First-principles data

crystal; symmetry; case; method; remark; result
amorphous Ga-Zn-O with Ga:Zn = 1:1; -; "O atom (of a hydroxyl; neighbours Ga at 1.90 Å (which has 3 O), Ga at 2.02 Å (5 O); H at 0.976 Å; 0.98 Å from the defect) at an O vacancy holding two H (charge +2; as one H on metal and a hydroxyl; the missing O was bonded to 2 Ga and 2 Zn; nearest metals Ga at 1.8 Å, Zn at 2.6 Å, Zn at 2.9 Å, Ga at 3.0 Å and Zn at 3.1 Å)"; r²SCAN ΔSCF; "a learned potential made the glass; without the cell's charged background, about 0.2 eV higher per unit of positive charge"; EB(O 1s) − ⟨EB(O 1s, defect-free film)⟩ 1.47 eV
the gas-phase dissociation TaI⁺ → Ta⁺ + I; -; -; ωB97M-V//ωB97X-D3(BJ); "not checked against measurements; includes a large, rough spin-orbit shift; an atom's spin-orbit lowering may be too small"; 0 K dissociation energy 2.94 eV
amorphous Ta2O5 between TiN(001) electrodes with 5.2 more O per nm²; -; mean line of the regular Ti atoms inside the electrode in a stack; LAK ΔSCF on r²SCAN geometries; one small model of the interface; Ti 2p3/2 core-level binding energy referenced to EF and calibrated against one experimental peak 454.92 eV
bare Mo(110); -; Si atom (bonded to 3 H, and to 3 Mo of the surface) of intact adsorbed Si2H6, coverage 0.89 per nm²; RPBE ΔSCF on r²SCAN+rVV10 geometries; "not checked against measurements; partly dissociated, with a bond stretched by over 18%; at best metastable, as a reacted form is lower"; Si 2p3/2 core-electron binding energy shift (ΔCEBE) from Si attached to 3 H and another Si in an isolated Si2H6 molecule, with the adsorbate-free slab's work function added -2.24 eV
amorphous In-Zn-O with In:Zn = 1:1; -; "O atom (bonded to 4 In; 3.95 Å from the defect) at interstitial H (charge -1; as a hydroxyl; nearest metals In at 2.6 Å, In at 2.6 Å, Zn at 2.7 Å, In at 2.7 Å and Zn at 2.7 Å)"; LAK on r²SCAN geometries; "such values missed their lab check; a learned potential made the glass; the structure isn't a minimum in HSE06; it may ionize in a larger cell; metals trap two of the electrons, and in HSE06 such forms are almost never as stable as charge +1; includes a lasting rearrangement of the glass"; C_Q (e²qQ/h) of ¹⁷O 3.29 MHz
BaTiO3 perovskite with 2 H_i and 1 V_Ba per 8 f.u.; -; lowest-energy config. found, stress = 0, SG P1, pseudocubic a ≤ b ≤ c; LDA; "the same calculation in r2SCAN+rVV10 missed its lab check; the cell is polar, so this may be a frozen ferroelectric's response"; "frequency of the a-polarised soft phonon 119 cm⁻¹; frequency of the soft mode polarized along b 243 cm⁻¹; soft-mode wavenumber along c 249 cm⁻¹; soft-mode fraction of the ionic dielectric constant along a 0.24; soft-mode fraction of the ionic dielectric constant along b 0.11; soft-mode fraction of the ionic dielectric constant along c 0.12"
Ni-doped monoclinic Hf0.5Zr0.5O2 (P21/c) with Ni on 9.38% of cation sites and charge-compensating vacancies on 4.69% of O sites; -; σ = 0, single SQS configuration, Zr15Hf14Ni3O61; HSE06 on r²SCAN+rVV10 geometries; not checked against measurements; energy difference from the polar Pca2_1 phase, E − E(Pca2_1) -57.7 meV per formula unit
gas-phase dissociation GaCl2(NMe2)⁺ → GaCl2 + NMe2⁺; -; -; ωB97M-V//ωB97X-D3(BJ); "not checked against measurements; a ground state's spin is unsure; the ion is taken intact, though it has a lower isomer"; 0 K dissociation energy 3.59 eV
splitting of the silicon–hydrogen bond of Si(SiH3)(OH)2–H (a cluster mimicking silicon) by the F⁻ anion in water; -; associative pathway, 3 additional explicit waters, etchant concentration 1 mol/L; ωB97M-V/SMD//B3LYP-D4; this method missed its lab check; electronic energy of the exit-channel complex relative to the separated-reactant asymptote -108.5 kJ mol⁻¹
palladium atom replacing platinum in a free-standing 1T-PtSe2 monolayer; -; -; r²SCAN+rVV10; "a lower bound, as the guest's own compounds aren't counted; not checked against measurements"; "ΔEf, neutral charge state, Pt-rich, Pd supplied by fcc Pd 0.47 eV; ΔEf, neutral charge state, Se-rich, Pd supplied by fcc Pd -0.59 eV"
InGaZnO4 (R3m) with Ta on 25% of the Ga sites (3.1×10²¹ cm⁻³); -; crystal with Ga and Zn in separate layers, periodic array of neutral dopants, at the undoped r2SCAN lattice, no spin-orbit coupling; r2SCAN; "not checked against measurements; dopant states pin the Fermi level, so the carrier count is an estimate"; "mean energy of the lowest minority-spin Ta d level in the conduction band (above the valence band edge) 4.55 eV; bottom of the lowest minority-spin Ta d level in the conduction band (above the valence band edge) 4.40 eV; top of the lowest minority-spin Ta d level in the conduction band (above the valence band edge) 4.70 eV; filling of the lowest minority-spin Ta d level in the conduction band 0.0 %; share on Ta of the lowest minority-spin Ta d level in the conduction band 54 %"
amorphous In-Zn-O with In:Zn = 1:3; -; "O atom (bonded to 2 In and 2 Zn; 2.92 Å from the defect) at an O vacancy holding two H (charge +2; as one H on metal and a hydroxyl; the missing O was bonded to 3 In and 1 Zn; nearest metals Zn at 2.1 Å, In at 2.1 Å, In at 2.2 Å, In at 2.7 Å and Zn at 2.8 Å)"; r2SCAN; "such values missed their lab check; a learned potential made the glass"; "C_Q (e²qQ/h) of ¹⁷O 3.02 MHz; quadrupolar asymmetry parameter ηQ 0.84"
HfZn22; Fd-3m; -; RPBE//rev-vdW-DF2; not checked against measurements; harmonic formation enthalpy at 298 K -0.038 eV/atom
free pair of neutral silver and lanthanum atoms; -; lowest-lying state found, measured from the free-atom dissociation limit; scalar-relativistic LDA; not checked against measurements; interatomic potential at 2.4 Å -2.015 eV
Mo2N; I4_1/amd; silicon on the nitrogen site (SiN); PBEsol on r²SCAN geometries; "not checked against measurements; the host's order may not be its lowest; the perfect host can distort, which makes this less sure"; solution energy of Si relative to bulk Si and N2 4.27 eV
second transition state in the aqueous cleavage of the Ti-N bond of Ti(OOH)(OH)2-NHTi(OH)3 (a cluster model of titanium nitride in peroxide) by HF2⁻; -; "3 further explicit waters, etchant at 1 mol/L, a path on which the metal first binds the new group; at this point: Ti-F forms"; ωB97M-V/SMD//B3LYP-D4; -; "Ti-N Wiberg bond order (bond to the leaving group) 0.37; IAO-derived charge of the titanium center 1.39 e; q_IAO(leaving N) -0.94 e; forming-bond Ti–F Wiberg index 0.05"
pyrrole adsorbed on hydroxylated anatase TiO2(001), with 4.7 terminal OH per nm²; -; molecular adsorption, coverage 0.78 nm⁻²; r²SCAN+rVV10; the real surface's reconstruction is left out; "adsorbate net charge from Bader analysis 0.14 e; vacuum-level change caused by the adsorbate -0.37 eV"
TiN (100), bare; -; 1-hexyne adsorbed, 1.16 nm² periodic slab model; rev-vdW-DF2//r²SCAN+rVV10; not checked against measurements; molecular adsorption energy, E(surface + molecule) − E(surface) − E(molecule) -0.79 eV
underdense amorphous InGaZnO4 of density 5.53 g/cm³; -; "O atom (bonded to 2 In, 1 Ga and 1 Zn; 2.94 Å from the defect) at an O vacancy (charge 0; the missing O was bonded to 2 In and 2 Zn; nearest metals In at 1.6 Å, In at 1.9 Å, Zn at 2.4 Å, Zn at 3.1 Å and Ga at 3.6 Å)"; LAK on r²SCAN geometries; "such values missed their lab check; a learned potential made the glass"; C_Q (e²qQ/h) of ¹⁷O -3.18 MHz
monoclinic HfO2; P21/c; Fe on Hf's site, in its lowest form at each charge; DD-r²SCAN; "the spin is unsure; the supercell may bias an open shell's anisotropy; not checked against measurements"; "slope of the defect formation energy versus biaxial strain in the (001) plane (tensile positive) for charge state 0 116 meV/%; strain derivative of the defect formation energy under uniaxial tension along [100], charge state 0 15 meV/%"
the gas-phase dissociative ionization e⁻ + SeCl(NHMe) → SeCl⁺ + NHMe + 2 e⁻; -; -; CCSD(T)//ωB97X-D3(BJ); not checked against measurements; thermochemical onset at 0 K 11.85 eV
gaseous Ga2(mmp)2Cl4 in the saturated vapor over solid Ga2(mmp)2Cl4; -; molecular crystal in the P21/c structure, primitive cell of 2 formula units; rev-vdW-DF2; "this method missed its lab check on differences between like compounds; melting and decomposition are ignored; this method overstates metal-organics' vapor pressures, on average over tenfold; this functional's sublimation energies depend on the pseudopotentials"; mole fraction at the temperature giving a vapor pressure of 1 Torr 0.95
amorphous In2O3; -; "O atom (bonded to 3 In; 3.08 Å from the defect) (the lower in coupling of 2 such) at an O vacancy holding one H (charge -1; as H on metal; the missing O was bonded to 3 In; nearest metals In at 2.1 Å, In at 2.4 Å, In at 2.5 Å, In at 3.2 Å and In at 3.6 Å)"; LAK on r²SCAN geometries; "such values missed their lab check; a learned potential made the glass; it may ionize in a larger cell; metals trap two of the electrons, and in HSE06 such forms are almost never as stable as charge +1; includes a lasting rearrangement of the glass"; C_Q (e²qQ/h) of ¹⁷O 3.19 MHz
metathesis reaction SiH2Cl2 + Al(CH3)3 → SiH2ClCH3 + Al(CH3)2Cl in the gas phase; -; -; PW6B95-D3(BJ)//ωB97X-D3(BJ); not checked against measurements; enthalpy of the singlet transition state relative to the separated reactants at 298 K 48.4 kJ mol⁻¹
rutile TiO2 codoped with 2 Sc_Ti and 2 Cl_O per 8 f.u.; -; lowest arrangement found, stress-free, space group Imma, the ideal rutile cell's axes a ≤ b, single domain at 0 K and fixed strain; LDA; "the same calculation in r2SCAN+rVV10 missed its lab check; functionals disagree over twofold along one direction; undoped rutile TiO2 comes out much too soft"; "mean static relative permittivity 77.3; static dielectric constant ε0 in the a direction 93.4; total (electronic + ionic) dielectric constant along b 93.4; static dielectric constant along c 45.1"
mixed-dimer (2×4) reconstruction of clean GaP(001); -; neutral C atom on P's site, 2.36 nm² simulation cell; r²SCAN+rVV10; this method missed its lab check; "segregation energy from the seventh atomic layer to the third atomic layer (negative if favourable) 0.02 eV; segregation energy from the seventh atomic layer to the fifth atomic layer (negative if favourable) -0.08 eV"
Nb; Im-3m; jump of one solute W atom into a neighboring Nb vacancy, 2.86 Å jump with fractional vector 0.5, 0.5, 0.5; PBEsol + a wind-force scattering model; "the same calculation in r2SCAN missed its lab check; its sign is often wrong in transition metals"; wind effective charge–resistivity product K for current along the hop direction (negative if the atom is pushed with the electrons) 100 uOhm cm
tetragonal BaTiO3 with La replacing Ba at the 180° domain wall on (100); -; coherently strained on SrTiO3, defect in the +1 charge state at (0, 0, 0) of the non-polar reference cell, areal defect density on the wall 1/65 Å⁻², flat-wall migration; r²SCAN+rVV10; "not checked against measurements; the defect partly reverses its neighbours; uncorrected for its images' field, which can attract the wall"; "energy barrier for the DW to step through the point defect, easy direction of motion 0.203 eV; energy barrier for the DW to step through the point defect, hard direction of motion 0.289 eV; overall activation energy for the domain wall to cross the defect, easier direction 0.297 eV; overall energy barrier for the domain wall to pass the defect, harder direction 0.297 eV"
single Pb adatom on suspended graphene containing a H-passivated divacancy, one H on each of its 4 edge atoms; -; at the site with the largest binding energy; r²SCAN+rVV10; -; "perpendicular distance from the mid-plane of the sheet 1.52 angstrom; net Bader charge of Pb 0.85 e; atomic moment of lead by Hirshfeld analysis 0.00 μ_B; total magnetic moment 0 μ_B; minimum Pb–C separation 2.60 angstrom"
amorphous Ga-Zn oxide (Ga:Zn = 1:5); -; "O atom (neighbours Zn at 1.94 Å (which has 4 O), Zn at 1.99 Å (4 O), Zn at 2.00 Å (4 O), Ga at 2.09 Å (5 O); 2.42 Å from the defect) at interstitial H (charge 0; as H on metal; nearest metals Zn at 1.7 Å, Zn at 1.7 Å, Zn at 2.4 Å, Ga at 3.0 Å and Ga at 3.3 Å)"; r2SCAN; "a learned potential made the glass; this form is never the stable one in HSE06"; "l = 0 component of the spin population in the atom's PAW augmentation sphere 0.003 electrons; p contribution to the atom's net spin in its projector augmented-wave (PAW) sphere 0.104 electrons"
zinc blende SiGe; -; fluorine at an interstitial site (F_i), an ordered alloy, charge 0, spin 1/2, about Cs symmetry, nucleus: Si with 4 Ge at 2.38 to 2.40 Å, 5.51 Å from the atom with the most spin; DD-PBE0 on HSE06 geometries; this charge is never the stable one; Voronoi spin population of the atom 0.024 electrons
4H-SiC; P63mc; C on Si's site next to a vacancy of Si, 4H polytype, charge -1, Cs symmetry, local vibrational mode: the highest of 3, mostly of atoms other than the defect's C, in a phonon gap; r2SCAN; "its lab check passed, but had no case like this; the ground state's spin is unsure"; "harm. freq. 701 cm⁻¹; harmonic frequency with ¹³C substituted for ¹²C at the defect C atom 700 cm⁻¹"